{"formula": "the gas-phase reaction AlMe2(OiPr) + H2O → AlMe(OH)(OiPr) + CH4", "xc": "ωB97M(2)//PBE0-D3(BJ)", "remark": "not checked against measurements; the reactants first form a complex; the barrier from the reactants' complex may be much higher", "apparent enthalpy barrier of the single step at 298 K, relative to infinitely separated reactants [kJ mol⁻¹]": -0.9}
{"formula": "gas-phase dissociative electron attachment e⁻ + NEtMe → MeN=CH2 + CH3⁻", "case": "parent molecule: ethylmethylaminyl radical", "xc": "ωB97M-V//ωB97X-D3(BJ)", "remark": "not checked against measurements", "thermochemical reaction threshold ΔE(0 K) [eV]": 0.99}
{"formula": "gaseous Ti(C5Me5)(OMe)", "case": "name: methoxo(pentamethylcyclopentadienyl)titanium", "xc": "ωB97M-V//ωB97X-D3(BJ)", "E(cation, optimized) − E(cation, neutral geometry) [eV]": -0.11}
{"formula": "elemental silicon", "case": "nearest-neighbor v_Si–In_Si pair, charge -1, spin 1, about D3d symmetry, nucleus: Si with 4 Si at 2.36 to 2.38 Å, 3.94 Å from the atom with the most spin, mean of 6 alike", "xc": "hybrid DFT (HSE06)", "remark": "the isotropic part lacks core polarization", "Fermi-contact hyperfine coupling a for silicon-29 [MHz]": -5.12, "anisotropic ²⁹Si hyperfine constant b (A∥ = a + 2b) [MHz]": -0.92}
{"formula": "vacant O site in amorphous In–Ga oxide (In:Ga = 1:1)", "case": "structure 3, 180 atoms per cell", "xc": "HISS + transition-state theory with r²SCAN prefactors", "remark": "a learned potential made the glass; not checked against measurements; the highest saddle's energy is only estimated; corrected for the glass's own relaxation", "base-10 logarithm of the defect diffusivity in cm²/s at 100 °C, Fermi energy at the conduction band edge, with trapping at charge 0": -24.5, "base-10 logarithm of the defect diffusivity in cm²/s at 200 °C, Fermi energy at the conduction band edge, with trapping at charge 0": -19.5, "base-10 logarithm of the defect diffusivity in cm²/s at 300 °C, Fermi energy at the conduction band edge, with trapping at charge 0": -16.3}
{"formula": "aqueous cleavage of the Si-O bond of Si(OSi(OH)3)2F-OSi(OH)3 (a cluster model of SiO2) by HF", "case": "microsolvated by 3 extra waters, 1 mol/L etchant, associative route", "xc": "PBE0-D3(BJ)/SMD//B3LYP-D4", "remark": "this method missed its lab check", "ΔG of the product complex vs. separated reactants (25 °C) [kJ mol⁻¹]": 8.4}
{"formula": "wurtzite GaN alloyed with Ca and Nb at 33.3% and 16.7% of the cation sites, respectively", "case": "fully relaxed, single Ga24Ca16Nb8N48 SQS, single domain", "xc": "DFT-LDA", "remark": "not checked against measurements; functionals disagree widely", "33 component of the piezoelectric stress tensor e [C m⁻²]": 1.88}
{"formula": "conversion of Ta(NH2)Cl5* to Ta(HCl)(NH)Cl4* on N-terminated ε-TaN(10-11)", "xc": "RPBE//rev-vdW-DF2", "remark": "the barrier may be too low, as DFT didn't follow the whole path", "reaction barrier measured from the adsorbed reactant [eV]": 1.44}
{"formula": "β-phase Ga2O3 (C2/m) at a doping level of 3.2×10²¹ cm⁻³ (Ti substituting for 8.33% of the Ga atoms)", "case": "neutral dopant in a periodic supercell, site coordinated by 6 O, undoped r2SCAN lattice parameters, without SOC", "xc": "TASK on r²SCAN geometries", "remark": "not checked against measurements", "calculated mean energy of the majority-spin in-gap impurity band above the valence band maximum [eV]": 3.88, "calculated E_bottom(in-gap impurity band, majority spin) − EV [eV]": 3.79, "calculated upper edge of the majority-spin impurity band in the gap, measured from the valence band maximum [eV]": 3.95, "filling fraction of the dopant-induced majority-spin band in the gap [%]": 100, "degree of localisation on Ti of the majority-spin impurity band in the gap [%]": 89, "percentage of the dopant-induced majority-spin band in the gap residing on the atoms next to titanium [%]": 5}
{"formula": "V_O complex with 2 N replacing 2 neighboring O, near the a-Al2O3/a-InGaZnO4 interface", "case": "distance from interface 2 into the amorphous InGaZnO4: 0.7 Å", "xc": "TASK", "remark": "one site in one model; a metastable level in HSE06; the glass itself may hold the carrier; the defect moves or rebonds away from this site; includes a wider rearrangement of the stack; the same calculation in HSE06 missed its lab check", "(+2/+1) charge transition level above the a-InGaZnO4 VBM [eV]": 0.45}
{"formula": "the gas-phase dissociative ionization e⁻ + InCl2(OSiMe3) → InCl(OSiMe3)⁺ + Cl + 2 e⁻", "xc": "PBE0-D3(BJ)//ωB97X-D3(BJ)", "remark": "not checked against measurements", "thermochemical reaction threshold ΔE(0 K) [eV]": 11.13}
{"formula": "reaction Ru(Me-amd)* → Ru* + Me-amd* on Al-terminated RuAl(100)", "case": "Me-amd: N,N'-dimethylacetamidinate", "xc": "RPBE//rev-vdW-DF2", "reaction barrier measured from the adsorbed reactant [eV]": 0.59}